Calculated properties

formula  system  theory  remark  result
multilayer MoSe₂ with 6 layers in AbA–BcB–AbA–BcB–AbA–BcB registry  anion positions in capital letters, lowest atomic plane first  r²SCAN+rVV10  not checked against measurements  interlayer E_bind (per interface) 21.77 meV/Å^2
bilayer of H-WSTe (Te-W-S from the bottom) on WSe2 sliding from AbA BaB to AbA CbC stacking  atomic planes listed from the bottom, A/B/C for anions, layers strained to share one in-plane unit cell  DFT-LDA  not checked against measurements; the LDA lacks long-range dispersion  layer-layer binding energy in the AbA BaB registry 14.93 meV/Å^2